Calculated properties

## CHCuN₇ (space group P2₁2₁2₁, No. 19)
HSE06 results
calculated energy band gap: 3.2 eV

## Rb₂Mo₉S₁₁ (space group R3̄c, No. 167)
r2SCAN results
σ_abs/V for a small spherical nanoparticle in water at λ = 400–700 nm: 8.0 μm²/μm³
σ_abs/V for a small spherical nanoparticle in water at λ = 700–1350 nm: 2.9 μm²/μm³